{"compound": "TaN", "space_group": "Fm-3m", "method": "RPBE on rescaled r2SCAN geometries", "bulk density of states at the Fermi energy [states/(eV atom)]": 0.413}